According to HSE06, the (11$\bar{2}$0) surface of Ba$_{2}$RhNi$_{2}$ in R$\bar{3}$m (d$_{slab}$ = 6.3 Å) has a density of states within about 0.2 eV of the Fermi level of 0.785 states/eV per atom.
At the r2SCAN level, the point defect $\mathrm{Si_{P}}$ in KPO$_{2}$H$_{2}$ in C2/c (1 in every 4 substituted) shows a net spin moment of the cell of 1 μB and a largest spin moment on one atom of 0.215 μB.